Computed values

1. SnCdZnTe3 (space group P3m1): PET-OMAD-S (machine-learned potential) (remark: without LO-TO splitting) top zone-centre optical mode 167 cm^-1
2. D022 niobium trialuminide, uniaxial strain ε = -2% along [110]: DFT (PBEsol) (remark: without LO-TO splitting) top zone-centre optical mode 393 cm^-1
3. defect chalcopyrite zinc aluminum selenide: DFT (PBEsol) (remark: without LO-TO splitting) top zone-centre optical mode 373 cm^-1
4. half-Heusler LuPdSb (space group F4̄3m): PET-OMAD-S (machine-learned potential) (remark: without LO-TO splitting) top zone-centre optical mode 152 cm^-1